Simulation summary

MACE-MPA-0 (machine-learned potential) run on Ru2GeSi (P21) finished: formation enthalpy = -0.47 eV atom⁻¹
PBE run on ordered Hg0.5Zn0.5S0.5Te0.5 (R3m, no. 160) finished: formation enthalpy = -0.30 eV atom⁻¹
PBE run on ordered W0.125Mo0.875N (P-6m2, no. 187) (remark: doubtful: it includes the strain energy of another functional's geometry) finished: formation enthalpy = -0.59 eV atom⁻¹
r2SCAN+D3(BJ) run on Ga4S3Se3 (P2/m) finished: formation enthalpy = -0.62 eV atom⁻¹
LAK run on KScTi2O6 (Amm2, no. 38) finished: formation enthalpy = -3.22 eV atom⁻¹
vdW-DF2 run on ScBN2 (P-6m2, no. 187) finished: formation enthalpy = -0.12 eV atom⁻¹
PBEsol run on WNi (P4/mmm, no. 123) finished: formation enthalpy = 0.05 eV atom⁻¹
PBEsol run on PtPdSnSi (Pmc21) finished: formation enthalpy = -0.55 eV atom⁻¹
PBEsol run on ZrTi2N3 (P2/m, no. 10) finished: formation enthalpy = -1.90 eV atom⁻¹
PBE run on ZnGeAl (P4mm, no. 99) finished: formation enthalpy = 0.18 eV atom⁻¹
rSCAN run on LaGa6 (Pm-3m, no. 221) finished: formation enthalpy = 0.19 eV atom⁻¹
PET-OMAD-S (machine-learned potential) run on YSc3In3N7 (R3m) finished: formation enthalpy = -1.07 eV atom⁻¹
PBEsol run on HfNiGe (F-43m, no. 216) finished: formation enthalpy = -0.81 eV atom⁻¹
PBEsol run on ordered Cs0.5Rb0.5GaBr0.5Cl2.5 (Imm2, no. 44) finished: formation enthalpy = -1.45 eV atom⁻¹
PET-OMat-S (machine-learned potential) run on TaWCo4 (F-43m, no. 216) finished: formation enthalpy = -0.10 eV atom⁻¹
r2SCAN run on ZnGa2 (Fm-3m, no. 225) finished: formation enthalpy = 0.03 eV atom⁻¹
LDA run on Co4Ni3Cu (Pmmm, no. 47) finished: formation enthalpy = 0.07 eV atom⁻¹
LAK run on WVN2 (Pmm2, no. 25) finished: formation enthalpy = -0.75 eV atom⁻¹
r2SCAN run on Ag2SnBr6 (Fm-3m, no. 225) finished: formation enthalpy = -0.49 eV atom⁻¹
LAK run on HfO2 (P42/nmc) finished: formation enthalpy = -3.90 eV atom⁻¹ [expt.: HfO2 (phase not stated): formation enthalpy = -271.5 kcal/mol (298 K)]
LDA run on GeSb2Se4 (R3m, no. 160) finished: formation enthalpy = -0.21 eV atom⁻¹
PBE run on In2NiAg (F-43m, no. 216) finished: formation enthalpy = 0.20 eV atom⁻¹
SevenNet-0 (machine-learned potential) run on SnGeSiTe6 (Cc) (remark: doubtful: it relaxed to a cell whose proportions differ from the given one's by over 8%) finished: formation enthalpy = -0.07 eV atom⁻¹
PET-OMat-S (machine-learned potential) run on CoPd2Ni (P3m1, no. 156) finished: formation enthalpy = 0.05 eV atom⁻¹
r2SCAN run on Sc2LuAlO6 (R3, no. 146) finished: formation enthalpy = -3.69 eV atom⁻¹
AM05 run on Zn3SeTe2 (C222, no. 21) (remark: doubtful: it includes the strain energy of another functional's geometry) finished: formation enthalpy = -0.48 eV atom⁻¹
PBE run on SrVSb2 (I4/mmm) (remark: not the ground state; doubtful: it includes the strain energy of another functional's geometry) finished: formation enthalpy = -0.42 eV atom⁻¹
PBE run on Ti2ZrMoS8 (C2/m) (remark: doubtful: it includes the strain energy of another functional's geometry) finished: formation enthalpy = -1.13 eV atom⁻¹
MACE-MPA-0 (machine-learned potential) run on Hf2TiTaSi4 (Pmm2) finished: formation enthalpy = -0.40 eV atom⁻¹
PET-MAD-S 1.6+D3(BJ) (machine-learned potential) run on ordered RuGe0.25Si0.75 (R3, no. 146) finished: formation enthalpy = -0.59 eV atom⁻¹
PBE run on ordered Zn0.5Cd0.25Hg0.25S (P-42m, no. 111) finished: formation enthalpy = -0.58 eV atom⁻¹
PBE+D3(BJ) run on Cu6STe5 (Pmm2) finished: formation enthalpy = -0.02 eV atom⁻¹